Calculated properties

rubidium lithium plutonium bromide (Rb2LiPuBr6) (P2_1/c) / r2SCAN+rVV10 / CBM effective mass: 33.00 mₑ
Zn3Ga3Al (P63/m) / r²SCAN / hyperbolic bandwidth: 0.00 eV / avg. Im ε_inter for λ from 800 to 2500 nm: 110
Sc2NiSn2 (C2/m) / r²SCAN / avg. Im ε_inter for λ from 800 to 2500 nm: 27
F3 Ga1 H3 N1 (Aem2) / r2SCAN+rVV10 / effective mass of electrons in the layer plane: 0.53 mₑ / density-of-states mass of conduction electrons: 0.53 mₑ / 300 K effective density of conduction-band states NC: 9.6e+18 per cm³ / energy separation to the next conduction band: 3.63 eV / hole mass: 7.5 mₑ / in-plane mh*: 6.8 mₑ